DFT results

Task: estimate the WC result for the tetragonal ScGeO (1 0 0) surface (#129) (5.5 Å thick).
Answer: work function 3.26 eV

Q: What does GGA-PBEsol give for the rhombohedral InCrO2 (11-20) surface (#166) (9.0 Å thick)?
A: The work function is 4.06 eV.

Q: What does SOGGA give for the (100) surface of BiSO (I4/mmm) (5.9 Å film)?
A: The work function is 4.02 eV.

Q: What does GAM give for the tetragonal BaNiAuP (1 0 1) surface (#129) (11.0 Å thick)?
A: The work function is 2.95 eV.

Task: estimate the HISS result for the tetragonal Ti5WZn2 (1 0 0) surface (#139) (9.0 Å thick).
Answer: work function 4.39 eV

Q: What does rev-vdW-DF2 give for the orthorhombic Ca3RhCu (1 0 0) surface (#59) (12.6 Å thick)?
A: The work function is 3.06 eV.

Q: What does HSE06 give for the hexagonal TiPtGa (11-20) surface (#194) (8.7 Å thick)?
A: The work function is 4.83 eV.

Task: estimate the GGA-PBEsol result for a (110) film of MoNi2Zn (about 7 Å thick, with Cr for the outermost Mo).
Answer: work function 4.59 eV

Q: What does GGA-PBEsol give for the tetragonal NiCuTe (0 0 1) surface (#129) (5.8 Å thick)?
A: The work function is 4.46 eV.

Task: estimate the r²SCAN result for a (100) film of Nb2In5 (about 10 Å thick, with Zn for the outermost In).
Answer: work function 4.12 eV

Q: What does HISS give for the orthorhombic Ba2Cu3O5 (0 1 0) surface (#71) (3.9 Å thick) (remark: doubtful)?
A: The work function is 2.71 eV.

Q: What does GGA-PBEsol give for the orthorhombic NiHfAs2 (0 0 1) surface (#62) (13.0 Å thick)?
A: The work function is 4.72 eV.

Task: estimate the GGA-PBEsol result for the (001) surface of ZrTiN2 (I41/amd) (4.4 Å film).
Answer: work function 2.50 eV

Q: What does vdW-DF3-opt2 give for an atomically thin sheet of monoclinic Pt3TaTeSe7 (#6) (layer count 1) (remark: doubtful)?
A: The work function is 4.85 eV.

Q: What does HSE12 give for the (100) surface of Mn3Co (I4/mmm) (3.5 Å film) (remark: doubtful)?
A: The work function is 3.67 eV.

Task: estimate the r²SCAN result for the monoclinic SrCa2Cu9 (1 0 0) surface (#12) (12.6 Å thick).
Answer: work function 3.25 eV

Q: What does r2SCAN+SOC give for the (110) surface of PtAu3 (Pmmm) (4.6 Å film)?
A: The work function is 5.54 eV.

Task: estimate the r²SCAN result for the tetragonal MoRh (1 1 0) surface (#123) (5.8 Å thick).
Answer: work function 4.51 eV

Task: estimate the optB88-vdW result for the cubic MgScCu2 (1 1 0) surface (#225) (8.9 Å thick).
Answer: work function 3.21 eV

Q: What does LDA give for the tetragonal BaRh2GaAs (1 0 0) surface (#107) (8.4 Å thick)?
A: The work function is 3.67 eV.

Task: estimate the BEEF-vdW result for the trigonal CoCuSnBi (11-20) surface (#156) (4.1 Å thick).
Answer: work function 4.37 eV

Task: estimate the r²SCAN result for the monoclinic BaSrRhO3 (1 0 0) surface (#12) (6.5 Å thick).
Answer: work function 2.23 eV

Q: What does PBEsol+U+SOC give for the monoclinic NaNiO2 (0 1 0) surface (#14) (4.5 Å thick)?
A: The work function is 4.29 eV.

Task: estimate the r²SCAN result for a (100) surface slab of TaCo2Ni (approximately 9 Å thick) (remark: doubtful).
Answer: work function 4.46 eV